At the rev-vdW-DF2 level, RuOF4(ads) → RuOF3(ads) + F(ads) on Ru(0001) at a CH3 precoverage of 5.9 nm⁻² (simulation cell of 1.02 nm² in the surface plane) (remark: this method missed its lab check on clean surfaces' barriers; the saddle has no imaginary mode on a rigid slab) shows a reaction barrier measured from the adsorbed reactant of 0.39 eV and a transition-state energy relative to that on the clean surface, both referenced to the gas phase of 0.42 eV.

At the RPBE//rev-vdW-DF2 level, the reaction CFO* → CF* + O* on Rh(100) shows a reaction barrier measured from the adsorbed reactant of 1.09 eV.